DFT results

1. α-V2O5, substitutional H on the O site (H_O) (1-fold site), 5% H substitution: PBEsol+U net spin magnetic moment per cell 1 μ_B, largest local spin magnetic moment μ_spin 0.694 μ_B
2. cubic In2Ge2O7, substitutional Rh on the Ge site (Rh_Ge), 1 in every 8 substituted: r²SCAN net spin magnetic moment per cell 1 μ_B
3. Cd2HgS2Te (#119), substitutional Au on the Cd site (Au_Cd), 1 in every 10 substituted: GGA-PBEsol (remark: doubtful) net spin magnetic moment per cell 0.211 μ_B, largest local spin magnetic moment μ_spin 0.034 μ_B
4. LaSF (#62), substitutional O on the F site (O_F), 1 in every 8 substituted: r²SCAN net spin magnetic moment per cell 1 μ_B, largest local spin magnetic moment μ_spin 0.343 μ_B
5. Sr2AlO3H (I4mm), neutral Sr vacancy (next to 4 H and 5 O), 35-atom cell: MVS (remark: doubtful: the moment doesn't fit the electron count, so bands are partly filled on this k-mesh) net spin magnetic moment per cell 1.359 μ_B, largest local spin magnetic moment μ_spin 0.125 μ_B
6. α-GeTe, substitutional vanadium on the Ge site, 1 in every 16 substituted: r²SCAN net spin magnetic moment per cell 3 μ_B, largest local spin magnetic moment μ_spin 2.748 μ_B
7. barium strontium niobium oxide (Ba3SrNb2O9) (#164), substitutional Re on the Nb site (Re_Nb), 25% Re substitution: AM05 net spin magnetic moment per cell 2 μ_B, largest local spin magnetic moment μ_spin 1.307 μ_B
8. YSc2In3N6 (Pmm2), C substituting for N (site 3 of 6), 1 in 12: r²SCAN (remark: doubtful: the moment doesn't fit the electron count, so bands are partly filled on this k-mesh) net spin magnetic moment per cell 0.844 μ_B, largest local spin magnetic moment μ_spin 0.344 μ_B
9. strontium tin oxide (Sr2SnO4) (#138), substitutional Ga on the Sn site (Ga_Sn), 1 in every 4 substituted: r²SCAN net spin magnetic moment per cell 1 μ_B, largest local spin magnetic moment μ_spin 0.238 μ_B
10. hexagonal elpasolite Cs2NaGaF6, substitutional Hg on the Na site (Hg_Na), 1 in every 4 substituted: DFT-LDA (remark: doubtful) net spin magnetic moment per cell 0.125 μ_B, largest local spin magnetic moment μ_spin 0.087 μ_B
11. cotunnite HfO2 (Pnma), Co substituting for Hf, 25% Co: PBEsol+SOC net spin magnetic moment per cell 0.998 μ_B, largest local spin magnetic moment μ_spin 0.796 μ_B, maximum on-site orbital magnetic moment (absolute value) 0.090 μ_B
12. YInGeS4 (#4), substitutional Br on the S site (Br_S) (site 1 of 4), 1 in every 16 substituted: LAK net spin magnetic moment per cell 1 μ_B, largest local spin magnetic moment μ_spin 0.286 μ_B